{"compound": "Cp/W(110)", "system": "slab area 1.78 × 10⁻¹⁴ cm² per cell", "method": "rev-vdW-DF2", "Φ at 0.6 adsorbates per nm² [eV]": 4.59, "mean Bader partial charge summed over each adsorbate, at 0.6 adsorbates per square nanometer [e]": -0.98, "Φ at 1.1 adsorbates per nm² [eV]": 4.13, "mean Bader partial charge summed over each adsorbate, at 1.1 adsorbates per square nanometer [e]": -1.07, "Φ at 1.7 adsorbates per nm² [eV]": 3.84, "mean Bader partial charge summed over each adsorbate, at 1.7 adsorbates per square nanometer [e]": -1.12}
{"compound": "adsorbate-free Cu2O(111)", "system": "reaction Cu(acnac)* + H* (on O) → Cu vacancy holding 1 H + Cu(acnac)(g) (acnac = 4-iminopent-2-en-2-olate) at a top Cu atom (originally bonded to 1 O), periodic surface cell, 1.24 nm² in area", "method": "HSE06-D3(BJ)//r2SCAN+rVV10", "remark": "not checked against measurements; its electronic state is in doubt", "desorption energy of the etching product [eV]": 3.21}
{"compound": "the reaction MoO2(acac)2* → MoO(acac)2* + O* on Mo(321)", "system": "acac: acetylacetonate", "method": "r2SCAN+rVV10//rev-vdW-DF2", "remark": "this method puts whole depositions too far uphill", "reaction energy relative to isolated adsorbed species, without coadsorbate interactions [eV]": -2.02}
{"compound": "zinc-blende SiGe", "space_group": "F-43m", "system": "sulfur atom occupying a silicon lattice site (SSi), ordered phase of the alloy, minimum-energy defect configuration at each q", "method": "hybrid DFT (HSE06)", "remark": "not checked against measurements", "(+/0) CTL above the VBM [eV]": 0.75, "pressure dependence of the (+1/0) level above EV, d(ET − EV)/dP [meV/GPa]": 0, "shift per unit pressure of the (+1/0) trap depth measured from the conduction band edge, EC − ET [meV/GPa]": -17}
{"compound": "abstraction BCl3(g) + SiH3(g) → BCl2(g) + SiH3Cl(g)", "method": "transition-state theory with Eckart tunneling on ωB97M-V//ωB97X-D3(BJ)", "log10 of the high-pressure-limit rate constant (cm³ molecule⁻¹ s⁻¹) at 100 °C": -20.6, "log10 of the high-pressure-limit rate constant (cm³ molecule⁻¹ s⁻¹) at 200 °C": -19.0, "log10 of the high-pressure-limit rate constant (cm³ molecule⁻¹ s⁻¹) at 300 °C": -17.9, "log10 of the high-pressure-limit rate constant (cm³ molecule⁻¹ s⁻¹) at 400 °C": -17.2}
{"compound": "Zr(NEtMe)4 adsorbed on bare cubic TaN(100), distorted", "system": "0.65 intact molecules per nm²", "method": "rev-vdW-DF2", "remark": "the thin slab distorts; the surface is metastable, as it has a lower form", "shortest Zr(adsorbate)-N(surface) bond length [Å]": 2.13}
{"compound": "junction of (001)-oriented rock-salt TaC with (111)-oriented face-centered cubic copper", "system": "listed bottom to top, common cell with 5:9 surface unit cells, peak strain 1%, successive crystals' close-packed directions rotated 16°", "method": "DFT (PBEsol)", "remark": "the same calculation in r2SCAN missed its lab check; an idealized interface", "work of adhesion between TaC (bottom) and Cu (top) [J m⁻²]": 2.16}
{"compound": "oxygen-doped P6₃mc GaN with 2.08% substitution on the nitrogen sublattice (9.2×10²⁰ dopant atoms/cm³)", "system": "regularly spaced neutral dopants, constrained to the pristine r2SCAN cell, no SO coupling", "method": "LAK on r2SCAN geometries", "remark": "not checked against measurements", "height of the Fermi level above the conduction band bottom in the undoped crystal with the same free-electron density and a uniform neutralising background [eV]": 1.137}
{"compound": "amorphous In-Zn oxide (In:Zn = 1:1)", "system": "O atom (neighbours Zn at 1.95 Å (which has 3 O), In at 2.06 Å (4 O), In at 2.12 Å (5 O); 2.58 Å from the defect) at interstitial H (charge -1; as H on metal; nearest metals Zn at 1.6 Å, In at 2.1 Å, In at 2.3 Å, Zn at 2.6 Å and Zn at 3.1 Å)", "method": "HSE06 on r2SCAN geometries", "remark": "such values missed their lab check; a learned potential made the glass; usually not the lowest form at this charge; includes a lasting rearrangement of the glass", "C_Q (e²qQ/h) of ¹⁷O [MHz]": 4.61, "asymmetry parameter η of the electric field gradient tensor": 0.14}
{"compound": "NiSi2", "space_group": "Fm-3m", "system": "Ge on Ni's site", "method": "DFT (r2SCAN)", "remark": "not checked against measurements; the real crystal may never be dilute in its defects", "formation energy relative to the most stable Ge site in the extreme Ni-rich limit, where a native defect has zero formation energy [eV]": 2.83, "formation energy relative to the most stable Ge site in the extreme Si-rich limit, where a native defect has zero formation energy [eV]": 0.58, "formation energy above that of the most favorable Ge site, for chemical potentials at the middle of their allowed range [eV]": 1.71}
{"compound": "BF3 adsorbed on bare α-Al2O3(0001)", "system": "coverage 0.73 per nm², intact", "method": "r2SCAN+rVV10", "remark": "partly dissociated, with a bond stretched by over 18%", "net Bader charge of the adsorbate [e]": -0.09, "ΔE_vac on adsorption [eV]": 0.47}
{"compound": "bare Ru(0001) slab", "system": "reaction Hf(NEtMe)4 → C12H31HfN4* + H* (by C-H scission; Hf(NEtMe)4 = tetrakis(ethylmethylamido)hafnium) at a full inhibitor layer of butanethiol (bound by BuSH → C4H9S* + ½ H2; 5.7 per nm²), less one molecule per cell,, lateral cell area 1.57 nm², under 10 Pa of gas", "method": "transition-state theory on optB88-vdW//r2SCAN+rVV10", "remark": "not checked against measurements; assumes that the H is carried off; with estimated vibrations", "log10 of the net turnover frequency in s⁻¹ at 150 °C, neglecting competing reactions": -18.3, "log10 of the net turnover frequency in s⁻¹ at 250 °C, neglecting competing reactions": -16.1, "log10 of the net turnover frequency in s⁻¹ at 350 °C, neglecting competing reactions": -14.6}